DFT results

Cd2Mg3O7Zn2 (No. 8), neutral Zn monovacancy (site 1 of 2), 42-site supercell, all Δμ = 0 relative to the elemental phases by r2SCAN => formation energy 6.54 eV
Hf2BC3 (Imm2) by r2SCAN => computed E_g 0.00 eV
Cs2Ni3S4 (No. 69), (110) facet, slab thickness = 10.1 Å by r2SCAN => maximum spin magnetic moment on a single atom 0.730 μ_B
Li2O (No. 225), H on the O site, 1/16 substitution by r2SCAN (remark: doubtful) => volume change per atom 2.219 %
AlN, Cr on the Al site, 1/36 substitution by HSE06 => computed largest spacing between adjacent energy levels near the Fermi level 1.928 eV, computed occupied-unoccupied gap 0.916 eV, M_tot per cell 3 μ_B, maximum spin magnetic moment on a single atom 2.794 μ_B; vs measured: undoped AlN (wurtzite, P63mc): band gap 6.2 eV (300 K, direct)
CoIrO6Pb (No. 149), neutral Cu in an interstitial position, 27 atoms/cell by HSE06 => spin polarisation near the Fermi level -27.48 %, M_tot per cell 5.318 μ_B, maximum spin magnetic moment on a single atom 0.825 μ_B
AlGe4Hf2 (No. 115) by PET-OMat-S (machine-learned potential) => bulk modulus B_0 97 GPa
CdHgZnSe3 (P1) by r2SCAN => computed largest spacing between adjacent energy levels near the Fermi level 0.538 eV, computed occupied-unoccupied gap 0.538 eV